Calculations on interstitial S beneath the Ni-terminated (100) surface of δ-Ni2Si (in the b < a < c setting, S surface density 1.9 atoms/nm², most stable site in the first 2.15 Å below the surface) with rev-vdW-DF2 (remark: this method missed its lab check on pure metals; the clean slab may be magnetic; a host atom moved far off its site) yield a S incorporation energy referenced to gaseous H2S minus H2 (negative means exothermic) of 0.89 eV.